Within RPA@r2SCAN on r2SCAN+rVV10 geometries, polar orthorhombic (Pca21) HfO2 (clamped to the polar phase's (001) plane at +2% biaxial strain, in its own lowest orientation) (remark: not checked against measurements) is found to have an energy relative to the polar Pca21 film of -13.4 meV per formula unit.
Within r²SCAN, polar o-HfO2 with 3.12% of the cations replaced by Ba and 1.56% of the O sites left vacant as compensation (clamped to the polar phase's (111) plane at +1% biaxial strain, in its own lowest orientation, one quasi-random Hf31BaO63 cell) (remark: not checked against measurements) is found to have an energy relative to the polar Pca21 film of 0.0 meV per formula unit.
antipolar Pbca-Hf0.5Zr0.5O2 with 6.25% of the host cations replaced by titanium (clamped to the polar phase's (001) plane at -2% biaxial strain, in its own lowest orientation, one quasi-random Hf15Zr15Ti2O64 cell) was studied in PBEsol (remark: not checked against measurements), where its energy relative to the polar Pca21 film equals -37.0 meV per formula unit.
non-polar orthorhombic (Pbcn) HfO2 with Ce on 6.25% of the cation sites (clamped to the polar phase's (001) plane at -1% biaxial strain, in its own lowest orientation, one quasi-random Hf30Ce2O64 cell) was studied in PBEsol (remark: not checked against measurements), where its energy relative to the polar Pca21 film equals 55.8 meV per formula unit.
tetragonal (P42/nmc) HfO2 with Mg on 3.12% of the cation sites and compensating vacancies on 1.56% of the O sites (clamped to the polar phase's (111) plane at +2% biaxial strain, in its own lowest orientation, one quasi-random Hf31MgO63 cell) was studied in HSE06 on r2SCAN+rVV10 geometries (remark: the same calculation in r2SCAN+rVV10 missed its lab check; the tetragonal cell is distorted, and is tetragonal only on average), where its energy relative to the polar Pca21 film equals 27.1 meV per formula unit.
the antipolar Pbca phase of Hf0.5Zr0.5O2 with Sc substituted on 6.25% of the cation sites and 1.56% of the O sites vacant for charge compensation (clamped to the polar phase's (111) plane at -1% biaxial strain, in its own lowest orientation, one quasi-random Hf15Zr15Sc2O63 cell) was studied in r²SCAN (remark: not checked against measurements), where its energy relative to the polar Pca21 film equals -12.8 meV per formula unit.
strontium-doped tetragonal ZrO2 (space group P42/nmc) with Sr on 3.12% of its cation sites and compensating vacancies on 1.56% of its O sites (clamped to the polar phase's (001) plane at 0% biaxial strain, in its own lowest orientation, one quasi-random Zr31SrO63 cell) was studied in LDA (remark: the same calculation in r2SCAN+rVV10 missed its lab check), where its energy relative to the polar Pca21 film equals 14.9 meV per formula unit.
Within LDA, the antipolar Pbca phase of ZrO2 with Ca substituted on 3.12% of the cation sites and 1.56% of the O sites vacant for charge compensation (clamped to the polar phase's (001) plane at +1% biaxial strain, in its own lowest orientation, one quasi-random Zr31CaO63 cell) (remark: not checked against measurements) is found to have an energy relative to the polar Pca21 film of -16.1 meV per formula unit.